{"compound": "bare β-Ga2O3(010)", "system": "ordered monolayer of the phosphonic acid C4H11O3P (R-PO(OH)2 → RPO3H* + H*, R = butyl, H* on a surface anion), 3-molecule cell, 4.37 molecules/nm²", "method": "rev-vdW-DF2", "remark": "this kind of calculation missed its lab check; such changes were mostly too negative; protons moved, so the layer isn't quite the equation's product", "work function change upon coating (vacuum level shift, no band bending) [eV]": -1.21}
{"compound": "4H-SiC", "space_group": "No. 186", "system": "P_Si–F_i center, 4H polytype, charge +1, spin 1/2, on the quasi-cubic site of Si, about C1 symmetry, nucleus: C with 1 P at 1.80 Å and 3 Si at 1.89 to 1.93 Å, 2.65 Å from the atom with the most spin", "method": "r2SCAN on HSE06 geometries", "remark": "this charge is never the stable one; in a test radical the isotropic part was over 25% off the all-electron value", "¹³C isotropic hyperfine parameter a_iso [MHz]": 16.8, "anisotropic ¹³C HFC A_aniso (A∥ = A_iso + 2A_aniso) [MHz]": 2.97}
{"compound": "an N vacancy with added 2 F near the interface of Si3N4 on the polar faces of GaN", "system": "1.4 Å into the GaN from interface 1, the Ga face, (0001), of GaN against Si3N4", "method": "HSE", "remark": "one site in one model; a lower state of another sort isn't counted; the defect moves or rebonds away from this site; not checked against measurements", "binding energy against dissociation into 2 free F atoms (positive = bound), with charge -1 conserved [eV]": 8.69, "energy gained on binding 2 isolated fluorine atoms, Fermi level at the CBM of GaN [eV]": 8.69}
{"compound": "perovskite-type SrTiO3 with 2 Na on the Sr sublattice and 1 vacancy on the O sublattice per 8 formula units", "system": "lowest-energy config. found, stress = 0, SG P1, pseudocubic a ≤ b ≤ c", "method": "r2SCAN+rVV10", "remark": "not checked against measurements; its symmetry isn't settled", "lattice parameter along the a axis [Å]": 3.873, "lattice constant b [Å]": 3.874, "c-axis lattice constant [Å]": 3.902, "volume per formula unit [Å3]": 58.54, "average M–X–M angle between connected octahedra [degrees]": 171.1, "largest deviation of α, β or γ from 90° [degrees]": 0.1}
{"compound": "α-cristobalite SiO2(101) with 4.9 single silanols per nm²", "system": "band of the Ru-O stretch of OH bonded to Ru (one mode per cell) at the reacting site after the step O-Ru(C5H5)* + H2O → O-Ru(OH)* + CpH (earlier: RuCp2 binds at O-H and loses Cp as CpH), 1.6 nm² cell", "method": "r2SCAN+rVV10", "remark": "the product may have lower forms", "average length of the bonds undergoing the stretching vibration [Å]": 1.929, "Cartesian interatomic force constant along the bond [eV/Å²]": 17.5}
{"compound": "indium gallium oxide (amorphous, 2 In per 1 Ga)", "system": "In atom (neighbours O at 2.09, 2.17, 2.18, 2.22 and 2.23 Å; H at 1.94 Å; nearest metal Ga at 3.09 Å; 1.94 Å from the defect) at an O vacancy holding two H (charge +2; as one H on metal and a hydroxyl; the missing O was bonded to 4 In; nearest metals In at 2.1 Å, In at 2.2 Å, In at 2.5 Å, In at 2.6 Å and Ga at 3.6 Å)", "method": "r2SCAN ΔSCF", "remark": "not checked against measurements; a learned potential made the glass; without the cell's charged background, about 0.2 eV higher per unit of positive charge", "ΔBE(In 3d) relative to the In mean in the defect-free film [eV]": -0.10}
{"compound": "Si–N scission in SiCN by F⁻(aq) with NH4⁺(aq) (cluster model: Si(CH3)(OH)2-NHSiH3)", "system": "associative mechanism, 3 additional explicit waters, preformed etchant complex at 1 mol/L", "method": "ωB97M-V/SMD//B3LYP-D4", "remark": "this method missed its lab check; ωB97M-V's Si-N barriers are far below those from measured etch rates", "gas-phase electronic energy term in the Gibbs free energy barrier ΔG‡ at 25 °C [kJ/mol]": -33.6, "solvation part of ΔG_act (continuum model, T = 25 °C) [kJ/mol]": 28.5, "contribution of the zero-point energy change to the free energy of activation at 25 °C [kJ/mol]": 5.6, "thermal enthalpy part of the Gibbs energy barrier at 25 °C [kJ/mol]": -2.8, "entropy correction (-TΔS) to the Gibbs activation energy at 25 °C [kJ/mol]": 61.9}
{"compound": "the reaction MoF5* → MoF4* + F* on Si-terminated Mo3Si(110) precovered with 7.4 Cl per nm²", "system": "1.35 nm² cell", "method": "RPBE//rev-vdW-DF2", "remark": "the layer rearranges into a higher form than its reference, and a lower one may exist; it may split as it lands; the saddle has no imaginary mode on a rigid slab; the reactant is unbound in this method, so this means little", "activation energy from the adsorbed reactant [eV]": 0.49}